compound & space group & functional & remark & result \\
\hline
Rb2PdSb2 & Cmcm & r2SCAN+rVV10 & - & m$_{e}$* 0.67 mₑ \\
KCuMnTe$_{3}$ & P2$_{1}$/m & r2SCAN+rVV10 & - & worst-axis ρ$_{0λ}$ 174 ×10⁻¹⁶ Ω m²; degree of spin polarization of the current 47 % \\
alpha-ZrPt & - & r2SCAN meta-GGA & - & N(E$_{F}$) including spin-orbit coupling 0.38 per eV per atom; E$_{coh}$ (SOC) 6.57 eV atom⁻¹ \\
Rb$_{4}$HBr$_{2}$Cl & P2/m & HSE06 hybrid DFT & - & calculated band gap 4.7 eV \\
Cs$_{2}$HgPo & Fm$\bar{3}$m & r2SCAN+rVV10 & - & volume 45 Å3/atom \\
HfTi2Bi & P4/mmm & r2SCAN meta-GGA & - & N(E$_{F}$) including spin-orbit coupling 0.83 per eV per atom \\
Pt$_{4}$Cu$_{3}$Zn & I4/mmm & r2SCAN meta-GGA & - & electric field gradient V$_{zz}$ at Zn -1.83 ×10²¹ V/m²; Zn quadrupolar asymmetry parameter η$_{Q}$ 0.00; magnitude of the Zn quadrupole coupling constant 5.39 MHz; highest NQR transition frequency for Zn 1.62 MHz \\
BaAu$_{4}$Al$_{8}$Si & P4mm & r2SCAN meta-GGA & metallic, and in good metals electrons carry most of the heat & B/G ratio 1.96; speed of sound (longitudinal) 4.75 km/s; transverse sound velocity 2.62 km/s; Debye sound velocity v$_{D}$ 2.92 km/s; Θ$_{D}$ 324 K; lower limit of lattice thermal conductivity 0.77 W/mK \\
Y$_{5}$BiP$_{6}$ & C2/m & r2SCAN meta-GGA & - & formation energy from the elements -1.5 eV atom⁻¹ \\
Mg$_{2}$MnPt$_{9}$ & P4/mmm & r2SCAN meta-GGA & - & average QTAIM charge of Mg 1.66 e; average QTAIM charge of Mn 1.13 e; average QTAIM charge of Pt -0.49 e \\
Pd$_{8}$Sn$_{2}$Ge & Immm & r2SCAN meta-GGA & - & volume 16 Å3/atom \\
C5H5CuIN3O2 & P21/c & r2SCAN+rVV10 & - & avg. Bader vol. (Cu) 14.2 Å3; avg. Bader vol. (C) 8.9 Å3; avg. Bader vol. (O) 16.4 Å3; avg. Bader vol. (N) 11.8 Å3; avg. Bader vol. (H) 4.7 Å3; avg. Bader vol. (I) 42.0 Å3 \\
Pt$_{6}$AuZn & P4/mmm & r2SCAN meta-GGA & - & imaginary part of the dielectric constant due to interband transitions at 3 eV 11; imaginary part of the dielectric constant due to interband transitions at 5 eV 4.9 \\
Ba$_{5}$As$_{4}$ & Cmce & r2SCAN+rVV10 & - & electron density-of-states effective mass 7.3 mₑ; conduction band effective density of states N$_{c}$ at 300 K 5e+20 cm⁻³; ΔE to next CB 0.00 eV; hole effective mass m$_{h}$* 0.77 mₑ; m*$_{DOS}$,h 0.92 mₑ; N$_{V}$ (300 K) 2.2e+19 cm⁻³ \\
Lu$_{3}$Ru$_{2}$Ge$_{3}$ & Cmcm & r2SCAN meta-GGA & - & intensity reflection coefficient at 450 nm 44 %; intensity reflection coefficient at 550 nm 43 %; intensity reflection coefficient at 633 nm 46 %; intensity reflection coefficient at 650 nm 47 % \\
Tb$_{2}$Al & Pnma & r2SCAN meta-GGA & - & formation energy from the elements -0.3 eV atom⁻¹ \\